1. 2H-WSe2:Ta (P63/mmc, [Ta] = 5.0×10²⁰ cm⁻³, 3.12% of W sites), layered bulk, periodic dopants (q = 0), undoped r2SCAN+rVV10 cell, w/o SOC: TASK on r2SCAN+rVV10 geometries (remark: the same calculation in HSE06 missed its lab check) theoretical ΔE_g on doping (host-like band edges) -0.040 eV